Computed values

aqueous [Ru(NH2OH)2(OH)(H2O)3]²⁺, octahedral, doublet, ligand bound by 2 amine N, protonated at O on N ×2; ligand, in any protonation state: hydroxylamine | B3LYP-D4/C-PCM with no outer waters | shortest bond length from Ru to the ligand's amine N 2.065 Å | longest bond length from Ru to the ligand's amine N 2.071 Å | d(Ru–OH) 1.931 angstrom | min. Ru–water bond length 2.100 angstrom | longest Ru–OH2 bond length 2.144 angstrom